ClNSr₂ (R3̄m) | HSE06 | calculated minimum direct band gap 2.92 eV | calculated band-gap energy (incl. SOC) 2.90 eV
HfKO₆TiY (P2₁/c) | HSE06 | calculated minimum direct band gap 3.18 eV
Cl₂FPZn₃ (Pm) | HSE06 | calculated minimum direct band gap 2.12 eV
Au₂BaO₂ (I4₁/amd) | HSE06 | calculated minimum direct band gap 2.62 eV